First-principles data

1. (CN)_S in free-standing monolayer 2H-MoS$_2$: HSE06 hybrid DFT (remark: not checked against measurements) formation energy when neutral (from graphite, N2 gas and α-S) 3.94 eV